[rev-vdW-DF2] NH2/NH-terminated β-Si3N4(0001) (6.0 NH2 nm⁻², 6.0 NH nm⁻²), band of the bend of NH bonded to two Si (the highest in wavenumber of 4 such; one mode per cell) at the reacting site before the step N-HfCl3* + NH3 → N-HfCl2(NH2)* + HCl (earlier: HfCl4 binds at N-H and loses Cl as HCl), computational cell 1.5 nm² in area (remark: such values missed their lab check in r2SCAN+rVV10): harmonic wavenumber = 1187 cm-1